First-principles data

| Compound | Theory | Remark | Result |
|---|---|---|---|
| amorphous Sb33S36Te31 | r2SCAN+rVV10 | a learned potential made the glass; this method failed its lab check; its conductivities tend to be low | AF thermal conductivity at 600 K 0.167 W/m-K |
| amorphous Ge5Te81Se14 | r2SCAN+rVV10 | a learned potential made the glass; this method failed its lab check; its conductivities tend to be low | AF thermal conductivity at 100 K 0.132 W/m-K; AF thermal conductivity at 150 K 0.136 W/m-K; AF thermal conductivity at 200 K 0.138 W/m-K; AF thermal conductivity at 250 K 0.139 W/m-K; AF thermal conductivity at 400 K 0.140 W/m-K; AF thermal conductivity at 500 K 0.140 W/m-K |
| amorphous Si60Al40 oxynitride with 32% N | r2SCAN+rVV10 | a learned potential made the glass | electronic dielectric constant ε_el 2.96; static dielectric constant κ 6.81 |
| amorphous 76.6TiO2·14.3Nb2O5·9.1SiO2 | r2SCAN+rVV10 | a learned potential made the glass | electronic dielectric constant ε_el 5.09; static dielectric constant κ 25.3 |